Simulation summary

We ran PBE on YVO3 in Pm-3m (remark: not the ground state) and found that its mass density is 5.582 g/cm^3, its ⟨d_NN⟩ is 2.070 Å, its unit-cell parameter a is 3.823 Å and its average of the 6 shortest interatomic distances from the V site is 1.912 Å.

We ran GLLB-SC on PbGe3Se4 in Pm (+1.5% biaxial strain in the (001) plane) and found that its directionally averaged hole effective mass (harmonic mean) is 0.629 m₀.

When Zr3Al in P63/mmc is calculated with r²SCAN, the mass density is 5.923 g/cm^3, the ⟨d_NN⟩ is 3.015 Å, the unit-cell parameter a is 6.203 Å, the c-axis lattice parameter is 5.059 Å and the average of the 12 shortest interatomic distances from the Zr site is 3.106 Å. Measurements on Zr3Al (Pm-3m) find a density of 5.971 g/cm³ (X-ray density).

We ran PBE on BaAg2S2 in P-3m1 and found that its calculated min. direct gap is 0.851 eV.